MACE-MPA-0 (machine-learned potential) gives Ir9CrV2 [P4/mmm, no. 123] (remark: without LO-TO splitting) a maximum zone-center phonon frequency (no LO-TO splitting) of 222 cm^-1.